DFT results

DFT-PBEsol gives orthorhombic GeSi5 (Fmm2) a volume per atom of 22 Å³ per atom. DFT (r2SCAN) predicts that tetragonal Ti2Fe2Rh2ZnAl (P-4m2) (remark: doubtful) has a volume per atom of 13 Å³ per atom. DFT (r2SCAN) predicts that trigonal Ni7Ge2Si2 (P3m1) (at a pressure of 6 GPa) has a volume change of -2.961 %. DFT (r2SCAN) predicts that orthorhombic Ti3CrCN (Amm2) (magnetic moments in a 120° spiral) (remark: doubtful) has a magnetic energy difference ΔE vs. the FM-start calculation of 10.51 meV per Cr atom. DFT-PBEsol predicts that tetragonal La2SmAg (I4/mmm) (remark: not the ground state) has an electronic DOS in a window of about ±0.2 eV centered on the Fermi energy of 3.332 states/eV per atom, a near-EF spin polarization of 60.73 % and a largest local magnetic moment (spin contribution) of 5.700 μ_B. DFT-PBEsol predicts that Hf6VSb2 (P-62m) has a volume per atom of 20 Å³ per atom. vdW-DF2 predicts that Hf4VSSe9 (P3m1) (on the lattice of Hf4ZrSSe9) has an electronic DOS in a window of about ±0.4 eV centered on the Fermi energy of 0.257 states/eV per atom, a near-EF spin polarization of 66.03 % and a largest local magnetic moment (spin contribution) of 1.614 μ_B. HSE06+D3(BJ) predicts that triclinic C16H20Te2 (P-1) (remark: doubtful) has an electron effective mass m* of 1.88 m₀. DFT (r2SCAN) predicts that tetragonal ZrSnSi2O8 (I-4) (+3% biaxial (001) strain at constant perpendicular cell length) has a calculated minimum vertical band gap of 3.027 eV. MACE-MPA-0 (machine-learned potential) gives cubic Ru2FeAl (Fm-3m) (remark: not the ground state) a GH of 114.8 GPa, a VRH Young's modulus of 295.6 GPa, a C11 of 360.6 GPa, a C12 of 166.5 GPa, a C44 of 128.5 GPa and a Poisson's ratio (Voigt–Reuss–Hill average) of 0.287. DFT-PBEsol predicts that monoclinic Ta2Nb7 (C2/m) (at a pressure of 4 GPa) has a volume per atom of 17 Å³ per atom. DFT (r2SCAN) predicts that tetragonal Ni3Mg (I4/mmm) has a net magnetization of 0.4 μB per atom.